Within PBE, PdFePtNi (Pmmm) is found to have a net magnetic moment of 1.1 μB per atom.
ordered MnSTe₀.₅Se₀.₅ (P2/m) (2/2 SL) was studied in LDA, where its density of states within about 0.4 eV of the Fermi level equals 0.567 states/eV per atom, its spin polarisation near the Fermi level equals -25.31 % and its largest spin moment on one atom equals 2.669 μB.
Within LDA, VSnSe₄ (P2/m) is found to have a density of states within about 0.4 eV of the Fermi level of 0.615 states/eV per atom, a spin polarisation near the Fermi level of 13.53 % and a largest spin moment on one atom of 0.339 μB.
A 2D slab of ordered In₀.₅Ga₀.₅S (180°-twisted bilayer with S in the hollow position) was studied in PBE+D3(BJ) (remark: doubtful), where its electron affinity equals 4.2 eV.
Within PET-MAD-S 1.6 (machine-learned potential), ordered Hf₀.₅Zr₀.₅C (P6̄m2) is found to have a volume of 13 Å³ per atom.
A 2D slab of iron(II) bromide (two stacked monolayers, same orientation, bromine above deeper-lying bromine) was studied in r2SCAN+rVV10, where its calculated band gap equals 0.0 eV.
Within LDA, a 2D slab of BiSbTe₃ (bilayer, 180° twist, Te on top of Te) is found to have an ionization potential of 5.2 eV.
A 2D slab of gallium(II) sulfide (bilayer, parallel stacking, S over S) was studied in PBE+D4, where its electron affinity equals 3.8 eV.